* BAl4PSb4 [R3m]: MACE-MPA-0 (machine-learned potential) G_Hill 26.05 GPa, Hill-averaged Young's modulus 68.65 GPa, C11 98.27 GPa, C12 43.12 GPa, C13 42.05 GPa, C33 115.2 GPa
* CaSn3Se4 [Cmmm]: PET-OMat-S (machine-learned potential) G_Hill 24.70 GPa, Hill-averaged Young's modulus 63.34 GPa, Poisson's ratio (Voigt–Reuss–Hill average) 0.282, aggregate compressional wave velocity VP 3.914 km/s, transverse elastic wave velocity in the polycrystal 2.156 km/s, Debye temperature (elastic) 236.1 K
* Mg2SiGeSb4 [I-4]: SevenNet-l3i5 (machine-learned potential) G_Hill 12.51 GPa, Hill-averaged Young's modulus 34.01 GPa, maximum zone-centre vibrational frequency of the computational cell 297.3 1/cm, mixing enthalpy with respect to I-42d MgGeSb₂ and I-42d MgSiSb₂ -1.866 meV per atom, Poisson's ratio (Voigt–Reuss–Hill average) 0.360, aggregate compressional wave velocity VP 3.727 km/s
* tetragonal BaGeP₂ [#122]: SevenNet-0 (machine-learned potential) G_Hill 11.26 GPa, Hill-averaged Young's modulus 31.18 GPa, C11 90.42 GPa, C12 54.61 GPa, C13 32.74 GPa, C33 40.22 GPa
* monoclinic La₂CoRh₂Ni [#12]: MACE-MPA-0 (machine-learned potential) G_Hill 29.50 GPa, Hill-averaged Young's modulus 81.22 GPa, maximum zone-centre vibrational frequency of the computational cell 208.2 1/cm, mixing enthalpy with respect to R-3m La₂Rh₃Ni and R-3m La₂Co₃Ni -9.831 meV per atom, Poisson's ratio (Voigt–Reuss–Hill average) 0.377, aggregate compressional wave velocity VP 4.005 km/s
* ZrIr7 [Fm-3m]: MACE-MPA-0 (machine-learned potential) G_Hill 183.3 GPa, Hill-averaged Young's modulus 464.8 GPa, C11 521.9 GPa, C12 239.8 GPa, C44 218.4 GPa, Poisson's ratio (Voigt–Reuss–Hill average) 0.268
* cubic Au₆MgAl [#225]: EAM (force field) G_Hill 26.51 GPa, Hill-averaged Young's modulus 74.75 GPa, C11 156.2 GPa, C12 128.6 GPa, C44 40.92 GPa, Poisson's ratio (Voigt–Reuss–Hill average) 0.410
* Ba4Te3O [Pm-3m]: PET-OMAD-S (machine-learned potential) G_Hill 19.46 GPa, Hill-averaged Young's modulus 49.05 GPa, maximum zone-centre vibrational frequency of the computational cell 129.9 1/cm, Poisson's ratio (Voigt–Reuss–Hill average) 0.260, aggregate compressional wave velocity VP 3.412 km/s, transverse elastic wave velocity in the polycrystal 1.943 km/s